According to GFN1-xTB (tight binding), Ge5C7 (P3m1) has a density of states within about 0.4 eV of the Fermi level of 0.181 states/eV per atom.

According to r²SCAN, CoSe (P6_3/mmc) (+1.5% [0001] uniaxial strain) (remark: doubtful) has a mean Fermi velocity of 2.989 10⁵ m/s.